Simulation summary

| Formula | Space group | Functional | Rigidity modulus [GPa] | E-modulus [GPa] | Poisson ratio (ν) | ρ [g/cm³] | Bulk modulus [GPa] | A^U |
|---|---|---|---|---|---|---|---|---|
| C<sub>13</sub>H<sub>21</sub>NO<sub>3</sub> | P2<sub>1</sub> | r2SCAN+rVV10 | 6.0 | 15.1 | 0.26 | 1.28 | 10.5 | 1.5 |